Within r2SCAN+rVV10, monoclinic Ba6Bi2SbP (space group #14) is found to have a hole effective mass along the b axis of 2.5 m0, a m* of holes at 14° from the normal to (001) of 2.7 m0 and an effective mass of holes at 14° to the a-axis of 3.6 m0.

Within DFT-r2SCAN, monoclinic U2W2C3 (space group #12) is found to have a U 6d PDOS at EF (states/eV/U atom) of 0.29, a U 5f PDOS at EF (states/eV/U atom) of 2.00, a W 5d PDOS at EF (states/eV/W atom) of 0.43 and a C 2p PDOS at EF (states/eV/C atom) of 0.12.